Calculated properties

amorphous HfO2 with 6.7 OH per nm², methoxo(methyl)bis(methylcyclopentadienyl)hafnium adsorbed on a full inhibitor layer of butanethiol (bound by BuSH + OH* → C4H9S* + H2O; 3.3 per nm²), less one molecule per cell,, 1.19 nm² cell, gas at 10 Pa by transition-state theory on rev-vdW-DF2//r2SCAN+rVV10 (remark: not checked against measurements; one patch of a glass that a learned potential made; with estimated vibrations) => log10 of the equilibrium fractional coverage by the intact molecule, ignoring reactions (250 °C) -7.7
prereaction complex for the ligand exchange Al(CH₃)₂Cl(g) + SiH₃N(CH₃)₂(g) → Al(N(CH₃)₂)(CH₃)₂(g) + SiH₃Cl(g), calculated as a singlet by PBE0-D3(BJ)//ωB97X-D3(BJ) (remark: not checked against measurements) => enthalpy at 298 K relative to the separated reactants -109.0 kJ/mol
gas-phase reaction SiMe3(OEt) + H2O → SiMe2(OH)(OEt) + CH4 by transition-state theory on r2SCAN-D4//PBE0-D3(BJ) (remark: not checked against measurements; the barrier from the reactants' complex may be much higher) => log10 of the rate per molecule in s⁻¹ under 100 Pa of the co-reactant (200 °C) -16.7, log10 of the rate per molecule in s⁻¹ under 100 Pa of the co-reactant (300 °C) -13.4, log10 of the rate per molecule in s⁻¹ under 100 Pa of the co-reactant (400 °C) -11.1
HfO₂:Ca (Pca2₁, 3.12% cation-site substitution, 1.56% of O sites vacant for charge balance), (001) epitaxial film, -2% biaxial strain, alloy modeled by one Hf₃₁CaO₆₃ SQS by r2SCAN+rVV10 => volume per cation site 32.39 Å³, mean polar displacement of the anions from their fluorite sites 0.290 Å, mean in-plane stress (positive if tensile) -10.1 GPa